beta-Si$_{3}$N$_{4}$, H$_{i}$–Si$_{N}$ pair, 3-fold Si-coordinated N site, mean distance 1.74 Å, total magnetic moment 0 μB for q = 0 and 1 μB for q = -1
functional: DD-r²SCAN
remark: one charge is never the lowest (negative U)
mass-weighted lattice relaxation ΔQ between the 0 and -1 charge states: 3.41 amu^½ Å
largest atomic displacement between the 0 and -1 charge states: 1.16 Å

ZrSiO4 in I41/amd, Al on Si's site next to N on O's site, charge +3, spin 1/2, about C1 symmetry, nucleus: Zr with 8 O at 2.08 to 2.65 Å, 3.44 Å from the atom with the most spin
functional: PBEsol on HSE06 geometries
remark: the isotropic part is numerically unsure by about 3 MHz; the isotropic part lacks core polarization
isotropic component of the ⁹¹Zr hyperfine tensor: -5.46 MHz